Computed values

InI (space group Cmcm) by r2SCAN+rVV10 => mass density 5.57 g/cm³, atomization energy per atom 2.57 eV atom⁻¹; vs experiment: density 5.31 g/cm³ (orthorhombic, 298 K), cohesive energy 2.35 eV per atom
Rb4HgGa12Sb6P4 (space group I-43m) by DFT-r2SCAN => mass density 5.49 g/cm³, energy relative to competing phases 27 meV/atom, atomization energy per atom 2.83 eV atom⁻¹
AgCu2TaTe4 (space group P-42m) by r2SCAN+rVV10 => mass density 6.96 g/cm³, energy relative to competing phases -6 meV/atom, atomization energy per atom 4.00 eV atom⁻¹
NbFeSb (space group F-43m) by DFT-r2SCAN => mass density 8.64 g/cm³, energy relative to competing phases -19 meV/atom, atomization energy per atom 4.80 eV atom⁻¹
Dy2PbN (space group P6_3/mmc) by DFT-r2SCAN => mass density 10.76 g/cm³, energy relative to competing phases 41 meV/atom, DOS(EF) 0.27 per eV per atom
Cu3AlTe2I2 (space group P-4m2) by DFT-r2SCAN => mass density 5.50 g/cm³, energy relative to competing phases 60 meV/atom, atomization energy per atom 3.10 eV atom⁻¹
Hf3MoC4 (space group Cmmm) by DFT-r2SCAN => mass density 11.91 g/cm³, energy relative to competing phases 75 meV/atom, atomization energy per atom 7.68 eV atom⁻¹, DOS(EF) 0.37 per eV per atom
ScAg2In (space group Fm-3m) by DFT-r2SCAN => mass density 8.15 g/cm³, energy relative to competing phases -34 meV/atom, atomization energy per atom 3.38 eV atom⁻¹, DOS(EF) 0.38 per eV per atom
TiTa3 (space group Pm-3n) by DFT-r2SCAN => mass density 13.63 g/cm³, energy relative to competing phases 37 meV/atom, atomization energy per atom 7.11 eV atom⁻¹, DOS(EF) 1.12 per eV per atom
Mg2IrTcO6 (space group P-1) by DFT-r2SCAN => mass density 6.85 g/cm³, energy relative to competing phases 72 meV/atom, atomization energy per atom 5.29 eV atom⁻¹
Nb4C3O2 (space group Cm) by DFT-r2SCAN => mass density 6.80 g/cm³, energy relative to competing phases 210 meV/atom, atomization energy per atom 7.18 eV atom⁻¹, DOS(EF) 0.25 per eV per atom
CaLu3AlSiO9 (space group P2_1/c) by DFT-r2SCAN => mass density 6.53 g/cm³, energy relative to competing phases 24 meV/atom, atomization energy per atom 6.83 eV atom⁻¹
TaRu7 (space group P-6m2) by DFT-r2SCAN => mass density 13.16 g/cm³, energy relative to competing phases 39 meV/atom, atomization energy per atom 6.60 eV atom⁻¹, DOS(EF) 1.02 per eV per atom
ZnBe2Se3 (space group Cc) by r2SCAN+rVV10 => mass density 4.74 g/cm³, energy relative to competing phases 12 meV/atom, atomization energy per atom 3.82 eV atom⁻¹
KTlSe (space group Pnma) by r2SCAN+rVV10 => mass density 5.48 g/cm³, energy relative to competing phases -17 meV/atom, atomization energy per atom 2.87 eV atom⁻¹
HfTa5C3 (space group P31m) by DFT-r2SCAN => mass density 14.59 g/cm³, energy relative to competing phases 22 meV/atom, atomization energy per atom 8.36 eV atom⁻¹, DOS(EF) 0.33 per eV per atom